{"formula": "Lu6AsS4", "sg": "Cmcm", "xc": "SOGGA", "density of electronic states g(E) within roughly 0.4 eV on either side of the Fermi level [states/eV per atom]": 0.515}
{"formula": "Ca3Hf2SnN6", "sg": "C2/m", "xc": "DFT-PBEsol", "heat of formation [eV atom⁻¹]": -1.33}
{"formula": "Hf2NbS3Te3", "sg": "P3m1", "xc": "r2SCAN+D3(BJ)", "density of electronic states g(E) within roughly 0.4 eV on either side of the Fermi level [states/eV per atom]": 0.402}
{"formula": "KNaAl2Si2", "sg": "P4mm", "xc": "N12", "calculated highest occupied to lowest unoccupied eigenvalue gap [eV]": 0.000}
{"formula": "Pb6SSe3Te2", "sg": "Pmm2", "xc": "DSH", "calculated max. energy gap near E_F [eV]": 0.543, "calculated highest occupied to lowest unoccupied eigenvalue gap [eV]": 0.543}
{"formula": "Co6SiGe2", "sg": "P-62m", "case": "Ga replacing Ge, 1 in 6", "xc": "PBEsol+DMFT", "largest local d moment surviving at long times in the paramagnet [μB]": 0.552, "instantaneous d-shell moment (maximum over sites) [μB]": 1.487}
{"formula": "Ca2MgO3", "sg": "P-3m1", "case": "(11-20) facet, 8.1 Å film", "xc": "DFT-PBEsol", "surface energy per unit area [J/m²]": 1.59}
{"formula": "NaCrSe2", "sg": "R3m", "xc": "HSE03", "calculated band gap [eV]": 1.16}
{"formula": "La2Ga2Sn", "sg": "P4/mbm", "case": "neutral Sn vacancy, 30-atom cell", "xc": "DFT-HSE06", "density of electronic states g(E) within roughly 0.4 eV on either side of the Fermi level [states/eV per atom]": 0.519}
{"formula": "cation-ordered rock salt Li3NbO4", "case": "Sr replacing Nb, 1 in 4", "xc": "DFT-PBEsol", "net μ_spin per cell [μB]": 3, "maximum local spin moment [μB]": 0.549}
{"formula": "In3N2As", "sg": "P3m1", "case": "Ge substituting for As (site 2 of 2), 1 in 6", "xc": "DFT-HSE06", "calculated highest occupied to lowest unoccupied eigenvalue gap [eV]": 0.000}
{"formula": "Sn5Ge8Si", "sg": "Cm", "case": "Bi substituting for Sn (site 2 of 5), 1 in 15", "xc": "DFT-PBEsol", "remark": "doubtful", "energy of substitution [eV]": 0.85}
{"formula": "SrAgO2", "sg": "C2/m", "xc": "DFT-HSE06", "average volume per atom [Å³ per atom]": 15.5}
{"formula": "La3Y5S8", "sg": "R-3m", "xc": "DFT-r2SCAN", "density of electronic states g(E) within roughly 0.4 eV on either side of the Fermi level [states/eV per atom]": 0.484}
{"formula": "ordered Hf0.5Zr1.5N", "sg": "Amm2", "case": "(010) facet, 15.2 Å film", "xc": "DFT-r2SCAN", "calculated band gap [eV]": 0.00}
{"formula": "ordered In0.5Ga0.5Sn", "sg": "P4/mmm", "case": "Cd replacing Ga, 1 in 8", "xc": "DFT (LDA)", "remark": "doubtful: the cells may differ in a second way, such as a distortion that only some of them made, so their differences needn't come from the stated change", "density of electronic states g(E) within roughly 0.4 eV on either side of the Fermi level [states/eV per atom]": 0.477}
{"formula": "Sc5GaTe4", "sg": "I4/m", "case": "(110) facet, 12.9 Å film", "xc": "mBEEF", "density of electronic states g(E) within roughly 0.2 eV on either side of the Fermi level [states/eV per atom]": 0.528}
{"formula": "HfCoGe", "sg": "Pnma", "case": "(100) facet, 16.0 Å film", "xc": "MACE-MPA-0 (machine-learned potential)", "surface energy per unit area [J/m²]": 2.19}
{"formula": "VCo3Ga2", "sg": "P4/mmm", "case": "(101) facet, 10.4 Å film", "xc": "HSE03", "WF [eV]": 3.94}
{"formula": "FrZnAs", "sg": "P6_3/mmc", "case": "Hg replacing Zn, 1 in 8", "xc": "RS-DDH", "calculated max. energy gap near E_F [eV]": 0.394, "calculated highest occupied to lowest unoccupied eigenvalue gap [eV]": 0.394}
{"formula": "Rh3Sn4", "sg": "R-3m", "case": "(10-11) facet, 3.5 Å film", "xc": "DFT-PBEsol", "density of electronic states g(E) within roughly 0.2 eV on either side of the Fermi level [states/eV per atom]": 0.782}
{"formula": "Sb7As", "sg": "Fmm2", "xc": "r2SCAN+D3(BJ)", "average bond length from As to its 6 closest atoms [angstrom]": 3.081}
{"formula": "Mn2Pt9Sn", "sg": "P4/mmm", "xc": "DFT-PBEsol", "density of electronic states g(E) within roughly 0.4 eV on either side of the Fermi level [states/eV per atom]": 0.719, "spin polarization P close to the Fermi level [%]": 30.03, "maximum local spin moment [μB]": 3.747}
{"formula": "K2IrCl2Br4", "sg": "C2/m", "case": "(001) surface, 11.7 Å film", "xc": "vdW-DF-cx", "density of electronic states g(E) within roughly 0.2 eV on either side of the Fermi level [states/eV per atom]": 0.956, "maximum local spin moment [μB]": 0.001}
{"formula": "Sc4SnS3", "sg": "Cmmm", "xc": "DFT-r2SCAN", "lattice parameter a [angstrom]": 7.708, "unit-cell edge length b [angstrom]": 10.82, "lattice constant c [angstrom]": 3.757, "density [g/cc]": 4.181, "⟨d_NN⟩ [angstrom]": 2.645, "average bond length from S to its 6 closest atoms [angstrom]": 2.664}
{"formula": "Mn2Fe4Co", "sg": "R3m", "case": "(11-20) facet, 3.6 Å film", "xc": "DFT-PBEsol", "remark": "doubtful", "surface energy per unit area [J/m²]": 3.11}
{"formula": "AgCoCl3", "sg": "Cmc2_1", "xc": "rVV10", "remark": "not the ground state", "net magnetization [Bohr magnetons per atom]": 0.60}
{"formula": "Zr8Ni", "sg": "I4/mmm", "xc": "DFT-r2SCAN", "average volume per atom [Å³ per atom]": 21.4}
{"formula": "TaNbMo2", "sg": "P4/mmm", "case": "Zr substituting for Ta, 1 in 8", "xc": "DFT-r2SCAN", "density of electronic states g(E) within roughly 0.4 eV on either side of the Fermi level [states/eV per atom]": 0.730}
{"formula": "TaCo2Ni", "case": "thin film exposing the (0001) face, about 12 Å thick (on the ordered crystal's own axes)", "xc": "DFT-r2SCAN", "WF [eV]": 5.04}
{"formula": "BaIr2Ga9", "sg": "P6/mmm", "case": "neutral Ir vacancy, 24-atom cell, from the pure elements", "xc": "MACE-MPA-0 (machine-learned potential)", "ΔE_f [eV]": 1.47}
{"formula": "Ca2Rh4InSb3", "sg": "C222", "case": "Cd replacing Sb (5-fold site), 1 in 9", "xc": "optB88-vdW", "density of electronic states g(E) within roughly 0.4 eV on either side of the Fermi level [states/eV per atom]": 0.586}